DFT results

According to PBE, of the electrons alone, SnB2O3F2 (P31m) has a RI of 1.816 and a double refraction of 0.040.
At the r2SCAN, of the electrons alone, at long wavelengths level, K2Pb2O3 (I2_13) shows a RI of 2.166 and a double refraction of 0.000.
At the r2SCAN, of the electrons alone level, LiDyO2 (P2_1/c) shows a RI of 1.869 and a double refraction of 0.032.
According to r2SCAN, of the electrons alone, at long wavelengths, ZnTi2SnO6 (P-3) has a RI of 2.280 and a double refraction of 0.201.